Crystal  Space group  System  Theory  Formation energy from the elements [eV/atom]
iron ruthenium oxide FeRuO4  I41md  -  r²SCAN  -1.33
zirconium ruthenium oxide ZrRuO4  P-1  -  r²SCAN  -2.38
yttrium manganese nitride Y4MnN5  C2/m  -  r2SCAN+U  -1.62
In2Ge3N4  P-3m1  -  r²SCAN  0.44
Cu3Nb2N3S  Cmcm  -  r2SCAN+rVV10  -0.46
hafnium molybdenum nitride Hf3MoN6  Ibca  -  r²SCAN  -1.38
lithium oxide Li7O2  P-3m1  -  r²SCAN  -1.31
lanthanum cobalt germanide LaCoGe  P4/nmm  NSP calculation  r²SCAN  -0.54
calcium titanium oxide Ca4TiO5  Cmcm  -  r2SCAN+U  -3.09
ruthenium boride Ru5B2  C2/c  -  r²SCAN  -0.08
Te2S3  C2  -  r2SCAN+rVV10  0.07
ScZn2Ge2  P-3m1  no spin  r²SCAN  -0.34